Computed values

PBEsol run on Si: the Si(001) surface with 1 Cl, 1 P and 4 H added, structure 65623b finished: E − E_start = -3.38 eV
PBEsol run on Ru: the Ru(0001) surface with 1 O, 2 Ru and 1 H added, structure d25cec finished: E − E_start = 0.60 eV
r²SCAN run on In2O3: In2O3 with 1 N and 2 H added, in charge state −1, structure 7d0199 finished: E − E_start = -1.86 eV
r²SCAN run on SiO2: α-quartz with 1 N and 2 Si added, and 1 O removed, in charge state −1, structure 1e2bec finished: E − E_start = -1.88 eV
PBEsol run on MgO: MgO with 1 C, 1 O and 3 H added, and 1 Mg removed, in charge state +1, structure af3451 finished: E − E_start = 0.29 eV
r²SCAN run on MoS2: monolayer MoS2 with 3 Mo removed, structure 3be2a3 finished: E − E_start = -0.14 eV
PBEsol run on HfO2: the (−111) surface of monoclinic HfO2 with 5 F and 1 H added, and 2 O removed, structure 8475af finished: E − E_start = -1.68 eV
PBEsol run on SiC: 4H-SiC with 3 N added and 1 C removed, structure 361a0d finished: E − E_start = -1.29 eV
PBEsol run on Al2O3: the α-Al2O3(0001) surface with 1 F, 1 O and 1 H added, structure 36c0da finished: E − E_start = 0.19 eV
PBEsol run on BN: monolayer hexagonal BN with 1 C, 1 N and 1 H added, structure 777c06 finished: E − E_start = -0.90 eV
r²SCAN run on Ge: germanium with 2 C added and 3 Ge removed, structure e70e41 finished: E − E_start = -0.67 eV
PBEsol run on ZrO2: monoclinic ZrO2 with 2 N and 3 H added, in charge state +1, structure 80b3bc finished: E − E_start = 0.04 eV
PBEsol run on GaN: GaN with 4 H added, structure 38a691 finished: E − E_start = -4.26 eV
PBEsol run on AlN: AlN with 2 B and 1 Si added, and 2 Al removed, in charge state +2, structure c9688a finished: E − E_start = -0.44 eV